Computed values

Task: estimate the PBEsol ΔSCF on r²SCAN+rVV10 geometries result for a C atom (bonded to 3 H and N; one of 10 alike) of intact adsorbed Ta(NMe2)5 on surface-hydroxylated m-HfO$_2$($\bar{1}$11) (2.3 OH_t and 2.3 OH_br per nm²) (areal coverage of 0.76 per square nanometer) (remark: not checked against measurements; at best metastable, as a reacted form is lower).
Answer: core-level C 1s binding-energy shift (relative to C bonded to 3 H and N in gaseous Ta(NMe2)5) -0.66 eV

Q: What does r²SCAN ΔSCF on r²SCAN+rVV10 geometries give for a C atom (bonded to 3 H and Al, and to Mo of the surface) of intact adsorbed AlMe2(OiPr) on clean Mo(110) surface (areal coverage of 0.89 per square nanometer) (remark: not checked against measurements; at best metastable, as a reacted form is lower)?
A: The ΔBE (C 1s, adsorbate-free surface WF added) vs. C bonded to 3 H and Al in the gas-phase DMAI monomer, AlMe2(OiPr) is -1.47 eV, the initial-state part of the C 1s shift (relative to C bonded to 3 H and Al in gaseous AlMe2(OiPr), after adding the adsorbate-free surface's work function) is 1.56 eV and the final-state (screening) part of the C 1s shift (relative to C bonded to 3 H and Al in gaseous AlMe2(OiPr), after adding the adsorbate-free surface's work function) is -3.03 eV.

Task: estimate the r²SCAN ΔSCF on r²SCAN+rVV10 geometries result for a C atom (in a molecule with no bond to the surface; bonded to H and 2 C; one of 2 alike) of intact adsorbed pyrrole on amorphous Al$_2$O$_3$ bearing 7.2 OH groups per square nanometer (areal coverage of 0.90 per square nanometer) (remark: not checked against measurements; one small patch, and a learned potential made the glass; the surface is metastable, as it has a lower form; a bond of the surface opens).
Answer: core-level C 1s binding-energy shift (relative to C bonded to H and 2 C in gaseous pyrrole) -0.76 eV, initial-state part of the C 1s shift (relative to C bonded to H and 2 C in gaseous pyrrole) 0.18 eV and final-state (screening) part of the C 1s shift (relative to C bonded to H and 2 C in gaseous pyrrole) -0.94 eV

Task: estimate the r²SCAN ΔSCF on r²SCAN+rVV10 geometries result for a C atom (bonded to 3 H and Al, and to Ru of the surface; C-Al 2.01 Å, C-surface Ru 2.54 Å; one of 2 alike) of intact adsorbed AlMe3 on clean Ru(0001) surface (areal coverage of 0.99 per square nanometer) (remark: not checked against measurements; at best metastable, as a reacted form is lower).
Answer: ΔBE(C 1s) vs. C bonded to 3 H and Al in AlMe3(g) (adsorbate-free surface work function added) -0.96 eV, initial-state part of the C 1s shift (relative to C bonded to 3 H and Al in gaseous AlMe3, after adding the adsorbate-free surface's work function) 1.92 eV and final-state (screening) part of the C 1s shift (relative to C bonded to 3 H and Al in gaseous AlMe3, after adding the adsorbate-free surface's work function) -2.88 eV

Task: estimate the HSE06 ΔSCF on r²SCAN+rVV10 geometries result for a C atom (in a molecule with no bond to the surface; bonded to 2 H, N and C; one of 4 alike) of intact adsorbed Zr(NEtMe)4 on amorphous SiO2 with 4.1 OH per nm² (coverage 0.69 per nm²) (remark: not checked against measurements; one small patch, and a learned potential made the glass; the surface is metastable, as it has a lower form; at best metastable, as a reacted form is lower).
Answer: core-level C 1s binding-energy shift (relative to C bonded to 2 H, N and C in gaseous Zr(NEtMe)4) 0.13 eV

Q: What does PBEsol ΔSCF on r²SCAN+rVV10 geometries give for a C atom (in C12H13Ru; bonded to H and 2 C, and to Ru of the surface; one of 2 alike) of reacted (benzene)(1,3-cyclohexadiene)ruthenium (split into C12H13Ru (on Al and Ru) and H (on Ru)) on bare RuAl(110) surface (areal coverage of 1.00 per square nanometer) (remark: not checked against measurements; other products may be lower)?
A: The core-level C 1s binding-energy shift (relative to C bonded to H, 2 C and Ru in gaseous Ru(C6H6)(chd), 1.42, 1.42 and 2.21 Å from its heavy neighbours, after adding the adsorbate-free surface's work function) is -1.30 eV.

Q: What does HSE06 ΔSCF on r²SCAN+rVV10 geometries give for a C atom (in CH3O3S; bonded to 3 H and S) of the adsorbed product of the step OH* + MeSO3H → O3SMe* + H2O on hydroxylated monoclinic ZrO$_2$($\bar{1}$11) surface (4.5 bridging OH/nm²) (areal coverage of 0.75 per square nanometer) (remark: not checked against measurements; the product may have lower forms)?
A: The C 1s core-level shift relative to C bonded to 3 H and S in gas-phase MeSO3H is -1.03 eV.

Task: estimate the PBEsol ΔSCF on r²SCAN+rVV10 geometries result for a C atom (in CH3; bonded to 3 H, and to 3 Co of the surface; one of 2 alike) of reacted GaMe3 (split into CH3Ga (on Co) and 2 × CH3 (on Co)) on clean Co(0001) surface (areal coverage of 1.19 per square nanometer) (remark: not checked against measurements; other products may be lower).
Answer: E$_B$(C 1s) + Φ(adsorbate-free surface) − E$_B$(C 1s, C bonded to 3 H and Ga in gas-phase GaMe3) -0.58 eV

Q: What does PBEsol ΔSCF on r²SCAN geometries give for the complex formed by a nitrogen interstitial and an oxygen interstitial in 4H-silicon carbide (#186) (4H polytype, charge -1, on the C site with 4 Si at 1.88 to 1.90 Å, atom: C with 1 N at 1.42 Å, 1 O at 1.44 Å and 2 Si at 1.83 Å, 1.4 Å from the defect) (remark: such values missed their lab check)?
A: The C 1s binding energy shift with respect to the corresponding site in the pristine bulk is 1.69 eV and the C 1s BE shift referenced to the mean over C sites in the pristine host is 1.66 eV.

Task: estimate the HSE06 ΔSCF on r²SCAN+rVV10 geometries result for a C atom (in C4F5; bonded to 2 C, and to Si of the surface) of reacted hexafluorobutadiene (split into C4F5 (on Si) and F (on Si)) on Si(100)-(2×1) slab with one OH at the same end of every dimer in a row and one H at the opposite end (areal coverage of 0.85 per square nanometer) (remark: not checked against measurements; other products may be lower).
Answer: core-level C 1s binding-energy shift (relative to C bonded to 2 C and F in gaseous C4F6) -4.83 eV

Task: estimate the r²SCAN ΔSCF on r²SCAN+rVV10 geometries result for a C atom (in C7H6O; bonded to H and 2 C; one of 5 alike) of reacted benzaldehyde (inserted into a surface Si-N bond) on amorphous Si3N4 with 4.3 NH2 and 4.3 NH per nm² (coverage 0.86 per nm²) (remark: not checked against measurements; one small patch, and a learned potential made the glass; the surface is metastable, as it has a lower form; other products may be lower).
Answer: core-level C 1s binding-energy shift (relative to C bonded to H and 2 C in gaseous benzaldehyde, 1.38 and 1.39 Å from its heavy neighbours) -1.17 eV, initial-state part of the C 1s shift (relative to C bonded to H and 2 C in gaseous benzaldehyde, 1.38 and 1.39 Å from its heavy neighbours) -0.24 eV and final-state (screening) part of the C 1s shift (relative to C bonded to H and 2 C in gaseous benzaldehyde, 1.38 and 1.39 Å from its heavy neighbours) -0.93 eV